First-principles data

| formula | space group | case | theory | surface energy [J/m2] |
|---|---|---|---|---|
| C1 Mg1 N2 | P63/mmc | (11-20) surface plane, film 4.9 angstroms in thickness | DFT-r2SCAN | 0.90 |